Relaxed structures from a DFT study of N on O's site near the interface of SiO2 on the polar faces of Al0.25Ga0.75N

They can include metastable forms and reference structures, such as a clean host or a free molecule. Learned potentials proposed many of the starting structures, and made any amorphous part.

A periodic cell (Al20Ga59H6N76O72Si33, charge +1), relaxed in r2SCAN:
266
Lattice="11.4786 0 0 -0.4415 11.4701 0 0.8757 -0.6175 24.9292" pbc="T T T"
N 2.246 8.858 0.437
N 4.496 11.023 0.511
N 8.508 7.015 0.567
N 9.397 4.099 0.732
N 3.296 5.761 0.665
N 0.151 6.445 0.674
N 5.452 7.924 0.667
N 7.705 10.277 0.716
N 1.815 0.422 0.826
N 7.175 1.844 0.799
N 1.01 3.391 0.818
N 6.236 4.863 0.753
N 10.681 9.537 0.804
N 10.32 1.089 0.859
N 4.086 2.68 0.911
Ga 10.261 7.668 1.25
Ga 4.066 9.253 1.221
Ga 6.707 0.024 1.261
Ga 3.664 0.843 1.305
Ga 11.15 4.697 1.344
Ga 1.894 7.027 1.263
Ga 7.252 8.43 1.291
Al 0.979 10.074 1.279
Al 0.532 1.654 1.428
Ga 8.964 2.332 1.4
Ga 2.765 3.995 1.378
Ga 8.025 5.327 1.361
Al 5.016 6.167 1.368
Al 9.404 10.826 1.384
Ga 5.867 3.126 1.471
N 6.728 0.054 3.219
N 1.948 7.001 3.238
N 10.253 7.699 3.215
N 7.148 8.454 3.237
N 4.079 9.2 3.199
N 1.059 9.974 3.179
N 3.684 0.838 3.258
N 0.58 1.632 3.288
N 8.936 2.369 3.328
N 2.782 3.992 3.316
N 11.147 4.679 3.279
N 8.009 5.405 3.298
N 4.989 6.198 3.261
N 9.394 10.771 3.255
N 5.878 3.178 3.379
Ga 1.905 0.319 3.868
Ga 10.287 1.092 3.917
Ga 7.169 1.837 3.943
Ga 4.087 2.642 3.927
Ga 1.01 3.421 3.931
Ga 9.378 4.168 3.939
Al 6.285 4.943 3.935
Al 3.239 5.736 3.898
Ga 0.143 6.466 3.885
Ga 8.496 7.196 3.908
Al 5.407 7.966 3.859
Al 2.347 8.749 3.872
Ga 10.738 9.487 3.852
Ga 7.618 10.251 3.893
Ga 4.538 11.004 3.898
N 1.911 0.327 5.806
N 10.293 1.091 5.844
N 6.296 4.95 5.819
N 3.21 5.742 5.796
N 0.166 6.436 5.847
N 8.501 7.228 5.849
N 5.392 8.01 5.765
N 2.379 8.727 5.791
N 10.746 9.5 5.794
N 7.593 10.295 5.845
N 7.163 1.814 5.876
N 4.088 2.634 5.861
N 0.976 3.429 5.859
N 9.425 4.188 5.873
N 4.574 10.993 5.857
Al 1.909 6.97 6.42
Al 4.117 9.24 6.444
Ga 1.03 10.017 6.448
Ga 9.402 10.764 6.442
Al 6.739 0.069 6.477
Ga 3.675 0.827 6.468
Ga 0.59 1.609 6.464
Ga 8.954 2.373 6.453
Ga 5.872 3.163 6.488
Ga 2.761 3.945 6.453
Al 11.166 4.679 6.454
Ga 8.057 5.441 6.518
Ga 4.987 6.231 6.508
Ga 10.282 7.73 6.46
Ga 7.152 8.492 6.495
N 11.17 4.654 8.334
N 1.917 6.95 8.317
N 6.743 0.092 8.369
N 3.656 0.873 8.422
N 0.631 1.565 8.402
N 8.958 2.369 8.367
N 5.849 3.209 8.438
N 2.799 3.906 8.386
N 10.261 7.758 8.401
N 4.159 9.219 8.357
N 1.049 10.078 8.41
N 9.417 10.754 8.373
N 8.021 5.428 8.466
N 5.045 6.233 8.498
N 7.117 8.47 8.455
Al 4.103 2.662 8.947
Ga 0.106 6.452 8.941
Ga 2.364 8.746 8.924
Al 1.938 0.355 9.032
Ga 10.291 1.088 8.972
Ga 7.192 1.892 9.029
Ga 1.019 3.378 9.035
Ga 9.402 4.15 9.02
Ga 3.258 5.673 9.04
Ga 7.641 10.27 9.007
Ga 4.546 11.028 9.027
Al 6.307 4.935 9.138
Ga 8.498 7.227 9.105
Ga 10.756 9.525 9.07
Al 5.406 7.998 9.154
N 4.08 2.711 10.787
N 10.291 1.107 10.873
N 9.426 4.092 10.931
N 0.141 6.48 10.86
N 2.348 8.677 10.866
N 7.681 10.282 10.921
N 1.977 0.374 10.98
N 7.25 1.903 10.974
N 0.988 3.297 10.976
N 3.192 5.71 11.027
N 8.523 7.234 11.044
N 4.525 11.012 11.016
N 6.312 4.92 11.098
N 5.333 8.073 11.141
N 10.808 9.568 11.066
Al 1.86 6.94 11.207
Ga 6.785 0.105 11.534
Ga 3.785 0.98 11.483
Ga 11.192 4.661 11.518
Ga 1.155 10.041 11.55
Ga 9.42 10.824 11.547
Al 0.542 1.53 11.551
Al 9.015 2.357 11.561
Ga 5.818 3.073 11.595
Ga 2.74 3.877 11.667
Ga 8.159 5.399 11.674
Ga 10.316 7.729 11.74
Ga 7.209 8.532 11.695
Al 3.935 9.326 11.679
Ga 4.973 6.209 11.8
O 5.118 2.01 13.06
O 2.736 9.731 13.133
O 11.725 0.94 13.167
H 2.793 3.756 13.185
O 11.43 5.139 13.249
O 6.952 -0.075 13.303
O 9.322 2.126 13.252
H 10.534 7.853 13.252
O 8.738 5.28 13.38
O 7.534 8.909 13.462
O 5.021 6.062 13.625
O 9.103 11.031 13.73
Si 10.315 1.077 13.959
Si 7.518 10.403 14.05
Si 10.131 5.241 14.188
Si 5.269 2.302 14.667
O 3.341 7.726 14.693
Si 3.065 9.306 14.718
O 6.451 3.44 14.789
Si 4.2 6.374 14.978
O 4.438 10.094 14.961
O 3.801 2.744 15.187
O 10.202 3.994 15.21
O 3.046 5.253 15.242
O 10.168 6.548 15.184
O 10.67 1.456 15.489
O 5.69 1.055 15.597
O 6.972 10.487 15.584
O 1.212 3.239 15.67
Si 2.738 3.775 15.829
O 7.841 5.579 15.93
O 1.951 9.596 15.861
Si 5.435 10.954 15.894
Si 11.126 2.952 15.997
Si 7.2 4.066 16.093
O 5.135 6.574 16.331
Si 9.035 6.663 16.313
O 8.719 8.26 16.555
O 10.995 9.659 16.718
O 8.204 2.985 16.76
O 6.007 4.267 17.182
Si 1.054 9.454 17.216
O 2.994 3.848 17.404
Si 9.54 9.383 17.404
O 4.959 10.621 17.401
O 10.702 3.068 17.569
Si 5.681 5.776 17.67
O 8.664 10.727 17.676
O 9.566 6.18 17.77
O 1.237 8.029 18.015
Si 9.154 2.959 18.085
O 1.492 10.624 18.279
O 7.011 6.289 18.505
O 4.475 5.679 18.732
Si 3.206 4.668 18.754
Si 5.451 -0.393 18.948
O 9.004 1.587 18.907
Si 8.517 5.774 18.938
O 9.936 8.901 18.908
Si 8.553 0.049 19
O 1.934 5.621 19.038
O 8.659 4.159 19.076
O 6.973 0.008 19.217
O 4.532 0.929 19.185
Si 1.5 7.136 19.363
Si 1.726 -0.311 19.805
O 3.454 3.487 19.816
O 4.546 9.788 19.861
O 2.121 1.246 20.01
Si 3.611 1.916 20.103
O 2.699 7.862 20.206
O 8.991 6.464 20.32
O 11.67 6.944 20.306
Si 10.004 9.819 20.253
O 8.722 10.785 20.315
O 11.259 10.837 20.269
Si 3.352 9.215 20.782
O 2.235 10.368 20.86
Si 10.273 7.093 21.09
O 10.067 8.679 21.389
O 4.341 1.993 21.549
O 5.889 -0.127 22.071
O 3.733 8.919 22.411
O 10.284 6.307 22.542
Si 5.286 1.256 22.593
N 6.413 8.758 22.994
O 7.434 9.835 23.091
O 5.364 4.291 23.174
O 2.805 4.873 23.243
O 1.575 7.35 23.162
O 10.052 1.973 23.385
O 6.466 2.059 23.384
O 11.625 4.152 23.382
O 7.418 6.156 23.384
Ga 5.318 10.181 23.428
O 9.979 10.49 23.404
O 1.448 0.884 23.457
O 8.932 4.392 23.51
O 4.79 6.758 23.492
Ga 1.197 5.611 23.643
Si 2.636 8.439 23.597
O 4.107 0.56 23.655
Ga 7.018 3.88 23.746
Si 9.07 6.325 23.68
O 9.009 7.983 23.686
O 1.852 9.878 23.669
Ga 11.158 0.607 23.825
Si 4.244 5.219 23.785
Si 6.304 7.278 23.817
Si 10.275 3.478 23.875
Si 8.823 9.529 23.889
Si 2.628 -0.036 23.999
H 8 1.306 24.707
H 1.878 2.779 24.722
H 11.543 8.954 24.709
H 5.079 2.123 24.832

A periodic cell (Al20Ga59H6N76O72Si33, charge +2, net moment 1 μB), relaxed in HSE06:
266
Lattice="11.4786 0 0 -0.4415 11.4701 0 0.8757 -0.6175 24.9292" pbc="T T T"
N 8.482 7.082 0.421
N 2.309 8.842 0.431
N 4.602 11.037 0.576
N 9.434 4.129 0.705
N 6.26 4.851 0.729
N 3.31 5.721 0.673
N 0.185 6.435 0.683
N 5.439 7.896 0.657
N 7.757 10.264 0.712
N 1.869 0.408 0.837
N 1.036 3.376 0.828
N 10.739 9.534 0.787
N 10.35 1.091 0.862
N 7.224 1.89 0.901
N 4.134 2.673 0.941
Ga 10.305 7.681 1.213
Ga 4.077 9.277 1.239
Ga 3.711 0.836 1.337
Ga 8.045 5.346 1.347
Ga 1.93 7.032 1.276
Ga 7.249 8.45 1.264
Al 1.037 10.057 1.268
Ga 6.779 0.062 1.368
Al 0.573 1.633 1.44
Ga 9.021 2.352 1.431
Ga 2.788 3.96 1.413
Ga 11.194 4.695 1.365
Al 5.018 6.131 1.389
Al 9.468 10.811 1.389
Ga 5.897 3.13 1.535
N 1.978 6.997 3.237
N 10.27 7.694 3.177
N 7.17 8.454 3.199
N 4.112 9.203 3.199
N 1.095 9.964 3.172
N 6.774 0.057 3.286
N 3.722 0.832 3.279
N 0.614 1.623 3.293
N 8.98 2.381 3.348
N 2.809 3.984 3.335
N 11.175 4.677 3.283
N 8.035 5.417 3.267
N 5.013 6.191 3.261
N 9.427 10.767 3.253
N 5.906 3.186 3.42
Ga 10.774 9.481 3.848
Ga 1.938 0.308 3.879
Ga 10.323 1.088 3.932
Ga 1.033 3.412 3.949
Al 3.26 5.73 3.916
Ga 0.167 6.469 3.885
Ga 8.521 7.206 3.902
Al 5.432 7.966 3.862
Al 2.379 8.744 3.882
Ga 7.661 10.243 3.916
Ga 4.57 11 3.931
Ga 7.213 1.849 3.981
Ga 4.113 2.638 3.962
Ga 9.409 4.177 3.953
Al 6.314 4.95 3.955
N 1.935 0.323 5.809
N 6.324 4.956 5.825
N 3.234 5.74 5.802
N 0.187 6.438 5.838
N 8.524 7.23 5.835
N 5.419 8.009 5.758
N 2.405 8.725 5.791
N 10.772 9.495 5.784
N 10.318 1.087 5.85
N 7.192 1.818 5.897
N 4.111 2.632 5.881
N 0.996 3.425 5.865
N 9.445 4.194 5.874
N 7.623 10.287 5.853
N 4.598 10.991 5.873
Al 1.93 6.969 6.425
Al 6.766 0.066 6.49
Ga 3.694 0.823 6.487
Ga 0.615 1.604 6.478
Ga 8.984 2.374 6.469
Ga 5.895 3.166 6.503
Ga 2.779 3.944 6.468
Al 11.188 4.68 6.462
Ga 8.082 5.447 6.529
Ga 5.01 6.233 6.515
Ga 10.305 7.731 6.465
Ga 7.175 8.489 6.505
Al 4.143 9.235 6.452
Ga 1.053 10.014 6.456
Ga 9.432 10.759 6.454
N 11.186 4.654 8.334
N 1.932 6.948 8.315
N 6.762 0.09 8.374
N 3.672 0.869 8.428
N 0.65 1.562 8.409
N 8.979 2.368 8.374
N 5.866 3.211 8.441
N 2.811 3.906 8.39
N 10.279 7.758 8.399
N 4.179 9.216 8.356
N 1.067 10.077 8.408
N 9.44 10.749 8.377
N 8.038 5.43 8.466
N 5.061 6.233 8.492
N 7.136 8.467 8.453
Al 4.116 2.662 8.949
Ga 0.122 6.45 8.944
Ga 2.382 8.745 8.923
Al 1.955 0.352 9.05
Ga 10.31 1.083 8.979
Ga 7.209 1.893 9.032
Ga 1.032 3.375 9.044
Ga 9.419 4.151 9.026
Ga 3.275 5.672 9.04
Ga 7.661 10.268 9.009
Ga 4.562 11.025 9.03
Al 6.322 4.937 9.143
Ga 8.517 7.226 9.11
Ga 10.78 9.523 9.086
Al 5.423 7.996 9.155
N 4.088 2.711 10.78
N 10.3 1.102 10.873
N 9.433 4.094 10.93
N 0.157 6.476 10.859
N 2.36 8.675 10.854
N 7.697 10.281 10.918
N 1.991 0.373 10.991
N 7.254 1.903 10.971
N 0.991 3.297 10.981
N 3.203 5.711 11.015
N 8.535 7.233 11.041
N 4.531 11.012 11.012
N 6.316 4.92 11.095
N 5.345 8.071 11.134
N 10.83 9.569 11.074
Al 1.875 6.941 11.193
Ga 6.795 0.101 11.521
Ga 3.797 0.985 11.493
Ga 11.197 4.661 11.528
Al 0.548 1.525 11.555
Al 9.024 2.356 11.551
Ga 5.821 3.071 11.589
Ga 1.179 10.039 11.583
Ga 9.435 10.82 11.556
Ga 2.748 3.878 11.653
Ga 8.161 5.398 11.669
Ga 10.332 7.727 11.74
Ga 7.22 8.531 11.686
Al 3.942 9.323 11.657
Ga 4.976 6.209 11.796
O 5.079 2.009 13.049
O 2.674 9.73 13.111
O 11.716 0.927 13.165
O 9.323 2.127 13.238
H 2.799 3.76 13.175
O 6.935 -0.082 13.288
O 11.384 5.153 13.256
H 10.544 7.844 13.257
O 8.698 5.272 13.383
O 7.533 8.911 13.448
O 4.993 6.071 13.62
O 9.086 11.034 13.713
Si 10.304 1.075 13.947
Si 7.503 10.402 14.031
Si 10.086 5.244 14.192
O 3.288 7.714 14.648
Si 5.212 2.294 14.66
Si 3.009 9.29 14.694
O 6.38 3.44 14.795
O 4.383 10.08 14.916
Si 4.149 6.369 14.957
O 3.746 2.73 15.188
O 10.161 3.999 15.213
O 3.003 5.24 15.202
O 10.104 6.547 15.191
O 10.638 1.456 15.479
O 5.635 1.035 15.568
O 6.933 10.477 15.555
O 1.16 3.235 15.659
Si 2.682 3.774 15.807
O 1.902 9.552 15.85
Si 5.391 10.934 15.842
O 7.761 5.599 15.927
Si 11.078 2.951 15.992
Si 7.124 4.086 16.087
O 5.052 6.575 16.33
Si 8.961 6.673 16.304
O 8.66 8.271 16.543
O 8.142 3.022 16.749
O 10.945 9.653 16.7
O 5.937 4.279 17.18
Si 0.996 9.405 17.196
O 4.927 10.578 17.346
O 2.912 3.88 17.383
Si 9.488 9.393 17.376
O 10.639 3.062 17.562
Si 5.592 5.78 17.668
O 8.626 10.744 17.654
O 9.472 6.202 17.773
O 1.122 7.968 17.987
Si 9.089 2.98 18.067
O 1.456 10.55 18.275
O 6.917 6.286 18.52
Si 3.12 4.662 18.749
O 4.381 5.68 18.729
Si 5.4 -0.441 18.886
O 8.9 1.609 18.88
Si 8.426 5.777 18.928
O 9.875 8.924 18.89
Si 8.488 0.067 18.96
O 4.487 0.888 19.104
O 8.601 4.17 19.076
O 1.833 5.584 19.086
O 6.916 -0.044 19.195
Si 1.4 7.112 19.353
Si 1.713 -0.36 19.789
O 3.403 3.451 19.773
O 4.499 9.742 19.799
O 2.097 1.2 19.969
Si 3.579 1.878 20.024
O 2.614 7.85 20.14
Si 9.953 9.869 20.205
O 8.899 6.463 20.326
O 11.572 6.972 20.34
O 8.686 10.845 20.289
O 11.24 10.829 20.263
Si 3.326 9.161 20.747
O 2.222 10.332 20.851
Si 10.149 7.176 21.057
O 9.935 8.748 21.362
O 4.339 1.935 21.458
O 5.775 -0.238 22.088
O 3.771 8.76 22.306
Si 5.21 1.192 22.542
O 10.07 6.586 22.617
O 5.39 4.287 23.17
O 1.625 7.343 23.204
N 6.689 8.691 23.238
O 8.018 8.663 23.197
O 6.419 1.967 23.331
O 11.5 4.358 23.291
O 2.794 4.749 23.279
O 7.426 6.189 23.333
O 10.197 1.972 23.357
O 1.519 0.873 23.477
O 8.907 4.308 23.476
O 4.729 6.685 23.482
Si 2.736 8.425 23.548
O 10.209 10.356 23.483
Ga 5.957 10.498 23.582
O 8.11 -0.288 23.651
O 4.109 0.685 23.699
Ga 1.259 5.624 23.668
Si 9.014 6.011 23.658
O 1.993 9.877 23.653
Ga 11.257 0.58 23.823
Ga 6.946 3.676 23.785
Si 4.222 5.127 23.811
Si 10.335 3.464 23.863
Si 6.219 7.114 23.863
Si 8.728 10.051 23.928
Si 2.705 -0.042 24.012
H 1.936 2.744 24.735
H 11.585 8.987 24.695
H 8.064 1.222 24.808
H 5.088 2.065 24.859

A periodic cell (Al20Ga59H6N76O72Si33, charge +1), relaxed in HSE06:
266
Lattice="11.4786 0 0 -0.4415 11.4701 0 0.8757 -0.6175 24.9292" pbc="T T T"
N 8.478 7.088 0.434
N 2.3 8.839 0.444
N 4.588 11.03 0.563
N 9.427 4.131 0.715
N 6.252 4.854 0.744
N 3.298 5.72 0.694
N 0.173 6.439 0.696
N 5.43 7.89 0.675
N 1.862 0.411 0.846
N 1.029 3.378 0.836
N 10.736 9.536 0.803
N 7.753 10.258 0.77
N 10.342 1.094 0.885
N 7.216 1.892 0.897
N 4.127 2.674 0.952
Ga 10.288 7.686 1.212
Ga 4.091 9.276 1.224
Ga 6.764 0.054 1.328
Ga 3.721 0.823 1.316
Ga 8.036 5.354 1.342
Ga 1.924 7.035 1.278
Ga 7.224 8.455 1.26
Al 1.034 10.059 1.268
Al 0.566 1.634 1.439
Ga 9.007 2.352 1.428
Ga 2.784 3.961 1.413
Ga 11.185 4.696 1.364
Al 5.015 6.147 1.384
Al 9.453 10.811 1.393
Ga 5.894 3.131 1.527
N 1.969 6.998 3.247
N 10.262 7.696 3.185
N 7.161 8.45 3.214
N 4.104 9.201 3.207
N 1.09 9.965 3.179
N 6.764 0.06 3.277
N 3.715 0.833 3.277
N 0.608 1.625 3.299
N 2.8 3.983 3.343
N 11.168 4.678 3.289
N 8.029 5.418 3.271
N 5.005 6.19 3.27
N 9.425 10.768 3.266
N 8.971 2.382 3.352
N 5.9 3.185 3.421
Ga 10.768 9.482 3.843
Ga 1.935 0.31 3.868
Ga 10.315 1.089 3.924
Ga 4.107 2.635 3.95
Ga 1.026 3.413 3.944
Ga 9.399 4.178 3.946
Al 6.306 4.95 3.946
Al 3.254 5.73 3.911
Ga 0.159 6.471 3.88
Ga 8.51 7.208 3.898
Al 5.424 7.966 3.857
Al 2.376 8.746 3.877
Ga 7.648 10.245 3.897
Ga 4.565 11 3.914
Ga 7.202 1.843 3.968
N 1.929 0.323 5.808
N 10.312 1.089 5.85
N 6.318 4.955 5.824
N 3.227 5.739 5.805
N 0.18 6.438 5.841
N 8.518 7.229 5.838
N 5.412 8.008 5.762
N 2.398 8.724 5.795
N 10.766 9.494 5.787
N 7.615 10.288 5.85
N 7.185 1.818 5.894
N 4.104 2.632 5.879
N 0.99 3.426 5.867
N 9.438 4.195 5.874
N 4.591 10.991 5.871
Al 1.924 6.968 6.419
Al 4.137 9.236 6.443
Ga 1.046 10.014 6.445
Ga 9.423 10.759 6.441
Al 6.759 0.066 6.478
Ga 3.689 0.822 6.475
Ga 0.608 1.604 6.467
Ga 8.976 2.374 6.457
Ga 5.889 3.165 6.492
Ga 2.774 3.942 6.458
Al 11.181 4.68 6.455
Ga 8.075 5.447 6.521
Ga 5.004 6.233 6.506
Ga 10.298 7.73 6.457
Ga 7.168 8.49 6.493
N 11.18 4.653 8.332
N 1.927 6.947 8.316
N 6.756 0.09 8.369
N 3.666 0.868 8.425
N 0.643 1.563 8.404
N 8.973 2.369 8.369
N 5.86 3.211 8.437
N 2.806 3.904 8.387
N 10.272 7.757 8.396
N 4.173 9.215 8.353
N 1.06 10.076 8.405
N 9.433 10.75 8.371
N 8.032 5.429 8.464
N 5.056 6.232 8.491
N 7.129 8.467 8.45
Al 4.112 2.661 8.94
Ga 0.115 6.45 8.935
Ga 2.377 8.746 8.913
Al 1.946 0.351 9.034
Ga 10.303 1.084 8.967
Ga 7.203 1.893 9.021
Ga 1.027 3.375 9.034
Ga 9.412 4.15 9.017
Ga 3.271 5.67 9.032
Ga 7.654 10.267 8.998
Ga 4.558 11.024 9.017
Al 6.316 4.936 9.136
Ga 8.509 7.226 9.101
Al 5.418 7.995 9.148
Ga 10.771 9.523 9.072
N 4.083 2.709 10.777
N 2.355 8.675 10.849
N 10.294 1.103 10.866
N 9.429 4.095 10.925
N 0.151 6.476 10.853
N 7.69 10.281 10.911
N 1.98 0.37 10.979
N 7.251 1.902 10.964
N 0.987 3.297 10.974
N 3.199 5.71 11.012
N 8.529 7.233 11.036
N 4.526 11.009 11.005
N 6.312 4.919 11.093
N 5.34 8.07 11.133
N 10.821 9.568 11.065
Al 1.87 6.939 11.177
Ga 6.79 0.102 11.513
Ga 3.785 0.977 11.461
Al 0.542 1.527 11.543
Al 9.019 2.356 11.543
Ga 11.193 4.661 11.52
Ga 9.428 10.821 11.541
Ga 5.819 3.07 11.585
Ga 2.743 3.877 11.649
Ga 1.169 10.036 11.562
Ga 8.159 5.398 11.664
Ga 10.325 7.727 11.73
Ga 7.215 8.533 11.679
Al 3.937 9.322 11.656
Ga 4.973 6.208 11.792
O 5.099 2.029 13.052
O 2.688 9.723 13.111
O 11.715 0.934 13.157
O 9.322 2.132 13.232
H 2.794 3.76 13.172
O 11.39 5.151 13.249
H 10.538 7.845 13.248
O 6.934 -0.08 13.28
O 8.707 5.277 13.377
O 7.533 8.916 13.442
O 4.994 6.069 13.618
O 9.085 11.041 13.709
Si 10.304 1.081 13.94
Si 7.503 10.407 14.026
Si 10.094 5.248 14.187
Si 5.229 2.307 14.66
O 3.307 7.72 14.66
Si 3.019 9.294 14.697
O 6.396 3.453 14.802
O 4.385 10.095 14.929
Si 4.162 6.37 14.962
O 3.759 2.737 15.185
O 10.174 4.006 15.211
O 3.012 5.244 15.212
O 10.115 6.553 15.184
O 10.645 1.464 15.47
O 5.651 1.046 15.567
O 6.938 10.483 15.551
O 1.173 3.239 15.666
Si 2.696 3.776 15.816
O 1.906 9.55 15.846
O 7.777 5.607 15.924
Si 5.4 10.946 15.852
Si 11.088 2.956 15.992
Si 7.141 4.096 16.094
O 5.071 6.574 16.33
Si 8.976 6.682 16.304
O 8.677 8.281 16.54
O 10.957 9.667 16.701
O 8.16 3.03 16.752
O 5.957 4.284 17.188
Si 1.008 9.412 17.203
O 2.938 3.872 17.389
Si 9.5 9.404 17.38
O 4.945 10.594 17.357
O 10.651 3.064 17.562
Si 5.61 5.786 17.674
O 8.635 10.754 17.654
O 9.49 6.208 17.768
O 1.124 7.974 17.993
Si 9.102 2.986 18.075
O 1.482 10.561 18.267
O 6.938 6.297 18.514
O 4.398 5.683 18.73
Si 3.14 4.66 18.756
Si 5.416 -0.436 18.905
O 8.91 1.615 18.883
Si 8.448 5.794 18.934
O 9.887 8.932 18.888
Si 8.504 0.068 18.972
O 4.514 0.902 19.112
O 8.62 4.184 19.076
O 1.849 5.584 19.067
O 6.934 -0.045 19.206
Si 1.409 7.108 19.357
Si 1.735 -0.35 19.786
O 3.426 3.457 19.783
O 4.499 9.746 19.798
O 2.132 1.204 19.978
Si 3.615 1.884 20.051
O 2.628 7.845 20.131
Si 9.982 9.876 20.207
O 11.25 10.864 20.227
O 8.918 6.489 20.32
O 11.585 6.939 20.34
O 8.709 10.846 20.292
Si 3.335 9.154 20.756
O 2.219 10.318 20.846
Si 10.17 7.18 21.075
O 10.027 8.759 21.357
O 4.378 1.944 21.474
O 5.76 -0.228 22.106
O 3.762 8.748 22.306
Si 5.233 1.198 22.585
O 10.065 6.571 22.618
N 6.648 8.618 23.062
O 5.342 4.252 23.189
O 1.611 7.352 23.214
O 6.446 1.989 23.349
O 11.514 4.338 23.3
O 2.781 4.765 23.298
O 8.11 8.558 23.257
O 10.188 1.968 23.374
O 7.374 6.115 23.397
O 1.486 0.852 23.493
O 8.916 4.322 23.486
O 4.717 6.688 23.523
Ga 6 10.342 23.488
Si 2.74 8.418 23.56
O 10.205 10.312 23.554
O 8.114 -0.361 23.689
O 4.085 0.727 23.711
Ga 1.245 5.631 23.68
Si 8.978 6.045 23.664
O 2.014 9.88 23.66
Ga 11.217 0.548 23.842
Ga 6.94 3.729 23.783
Si 4.214 5.142 23.828
Si 6.22 7.192 23.84
Si 10.329 3.466 23.869
Si 8.707 9.935 23.946
Si 2.698 -0.034 24.019
H 1.928 2.747 24.742
H 11.568 8.998 24.712
H 8.049 1.223 24.803
H 5.085 2.081 24.87
